Computed values

1. α-cristobalite SiO$_{2}$(101) surface with 4.9 single silanol groups/nm², reaction O-Zr(NMe2)(OH)2* + H2O → O-Zr(OH)3* + HNMe2 (co-reactant's ligand exchange; following O-H* + Zr(NMe2)4 → O-Zr(NMe2)3* + HNMe2 and then O-Zr(NMe2)3* + H2O → O-Zr(NMe2)2(OH)* + HNMe2 and then O-Zr(NMe2)2(OH)* + H2O → O-Zr(NMe2)(OH)2* + HNMe2; the grafted Zr is bonded to one O and one OH of the surface), 1.63 nm² cell: transition-state theory on r²SCAN+rVV10 (remark: this method missed its lab check on barriers) log10 of the rate constant of crossing the barrier in s⁻¹ (from the adsorbed state, 100 °C) 9.6, log10 of the rate constant of crossing the barrier in s⁻¹ (from the adsorbed state, 200 °C) 10.4, log10 of the rate constant of crossing the barrier in s⁻¹ (from the adsorbed state, 300 °C) 11.0, log10 of the rate constant of crossing the barrier in s⁻¹ (from the adsorbed state, 400 °C) 11.4